Simulation summary

Compound, Symmetry, Case, Method, Remark, Result
3C-SiC, -, "Mg interstitial defect, 1×10²⁰ cm⁻³ of defects in the +2 charge state, neglecting phonon-carrier scattering", r2SCAN + T-matrix and Boltzmann transport, this method missed its lab check on dopants that give free carriers; the defect's scattering is probably a little low, average phonon-defect scattering rate at 2 THz 0.15 ns⁻¹; average phonon-defect scattering rate at 3 THz 0.86 ns⁻¹; average phonon-defect scattering rate at 4 THz 3.2 ns⁻¹; average phonon-defect scattering rate at 6 THz 25 ns⁻¹; average phonon-defect scattering rate at 8 THz 120 ns⁻¹; average phonon-defect scattering rate at 12 THz 220 ns⁻¹
OH⁻ attack in aqueous solution that breaks the Si–Si bond of SiH₂-Si on a (100)-type edge of a ten-atom silicon cage passivated with hydrogen, -, "associative pathway, 3 additional explicit waters, etchant concentration 1 mol/L", PBE0-D3(BJ)/SMD//B3LYP-D4, this method missed its lab check, ΔG‡ at 25 °C (maximum rise in G from the reactants or any prior minimum) 57.7 kJ mol⁻¹; log10 of the Eyring rate constant per bond (s⁻¹) at 25 °C and 1 M etchant 2.7
interstitial F in amorphous Ga-Zn oxide (Ga:Zn = 1:1), -, "charge -1, as a fluoride ion, with F bonded to Ga at 1.88 Å, Zn at 2.15 Å", r2SCAN, a learned potential made the glass, "highest defect-mode frequency in the harmonic, fixed-host approximation 452 cm⁻¹; QTAIM charge of that F atom -0.80 e"
ZnGaInO₄, P2/m, "F interstitial defect adjacent to Li at the Zn position, ordered cation distribution, stable (not metastable) configuration for each charge state", DD-r2SCAN, the pair may not be bound; not checked against measurements, (−2/−1) charge transition level above the VBM 2.10 eV; linear pressure coefficient of ε(-1/-2) − E_VBM -11 meV/GPa; pressure coefficient of the energy separation from the (-1/-2) level up to the CBM 34 meV/GPa
amorphous oxide with a metal composition of In:Ga:Zn = 2:1:2, -, "O atom (bonded to 1 In, 1 Ga and 1 Zn; to 1 In, 1 Ga and 2 Zn without the defect; 2.83 Å from the defect) at an O vacancy holding one H (charge +1; as H on metal; the missing O was bonded to 1 In, 1 Ga and 1 Zn; nearest metals Ga at 1.6 Å, Zn at 2.0 Å, In at 2.4 Å, Zn at 3.5 Å and Zn at 3.7 Å)", r2SCAN, such values missed their lab check; a learned potential made the glass, ¹⁷O quadrupolar coupling constant C_Q 4.23 MHz; ηQ 0.66
polar orthorhombic HfO₂ (space group Pca2₁), -, "(101) film, equibiaxial strain 0%, single domain, long axis labelled 1, polarization axis labelled 3 with its sense taken from the fluorite parent", r2SCAN+rVV10, not checked against measurements, "effective piezoelectric coefficient d33,f of a clamped film along the film normal -3.34 pm/V"
[SnCl₄(OH)₂]²⁻ dissolved in water, -, "octahedral, spin multiplicity 1", B3LYP-D4/C-PCM with 12 explicit outer waters, -, average first-shell Sn–Cl distance 2.508 Å; average tin–hydroxide bond distance 2.054 Å; nHB donated to outer-shell waters 2; number of H-bonds accepted from outer-shell waters 7
Os, P63/mmc, O trapped at a vacancy, r2SCAN, not checked against measurements, log₁₀(N_vac/N_host) for a trapped O fraction of 0.5 at T = 100 °C -48.3; log₁₀(N_vac/N_host) for a trapped O fraction of 0.5 at T = 400 °C -26.9; log₁₀(N_vac/N_host) for a trapped O fraction of 0.5 at T = 800 °C -17.0
"SiH(NMe2)3 adsorbed on Si(100)-(2×1), with one H on each dimer atom", -, "adsorbed without dissociation, 0.85/nm²", r2SCAN+rVV10, not checked against measurements, "adsorption energy, negative when adsorption is favourable -0.56 eV"
wurtzite AlN doped with 27.1% Sc on the cation sites, -, "zero stress, one Al₃₅Sc₁₃N₄₈ SQS supercell, coherent switching path through the planar layered-hexagonal structure", PBEsol, -, spontaneous polarization Ps (half the switched charge along c) 114.7 μC/cm2
H at an interstitial site in amorphous In-Ga-Zn oxide (In:Ga:Zn = 3:2:1 at. ratio), -, "174-atom model no. 7, EF = E_CBM, chemical potential from ½H₂", HSE06, "a learned potential made the glass; the activation energy is too high, to judge by measurements", "combined formation (lowest) and long-range migration energy, E_f + Eb, in the +1 charge state 0.17 eV"
ZnTe, F-43m, Ru on Zn's site, DD-RSH-CAM, -, distance between Ru and its nearest neighbor Te in the -1 charge state 2.66 Å; off-center displacement of Ru (charge state -1) 0.03 Å